Computed values

crystal; space group; theory; result
Fe3Pt5; Cmmm; r²SCAN; "mean Bader charge (Fe) 0.88 e; mean Bader charge (Pt) -0.53 e"
MgP2Rb2Se6; P21/c; r²SCAN+rVV10; "mean Bader charge (Rb) 0.84 e; mean Bader charge (Mg) 1.67 e; mean Bader charge (P) 0.43 e; mean Bader charge (Se) -0.70 e"
Sr2Cu3SnGe4; P-4m2; r²SCAN; "mean Bader charge (Sr) 1.38 e; mean Bader charge (Cu) -0.22 e; mean Bader charge (Sn) 0.13 e; mean Bader charge (Ge) -0.55 e"
Ir3Te2Se4; C2/m; r²SCAN; "mean Bader charge (Ir) 0.02 e; mean Bader charge (Te) 0.32 e; mean Bader charge (Se) -0.18 e"